DFT results

- PbSr2Ge2 in Cmmm, r2SCAN structure, axes a < c < b: r²SCAN + spin-orbit coupling + Boltzmann transport with a constant mean free path (remark: the same calculation in r2SCAN missed its lab check) single-band carrier concentration at 295 K from the absolute value of the mean RH 2.52 ×10²² cm⁻³, Hall mobility per nm of mean free path at 295 K 0.934 cm2/V·s